Calculated properties

Compound & Case & Method & Alloy formation energy referenced to the corresponding ZrSnSe₄ and ZrSnS₄ sheets [meV/atom] \\
\hline
ZrSnSe₃S & 2D form & PET-MAD-S 1.6 (machine-learned potential) & 9.113 \\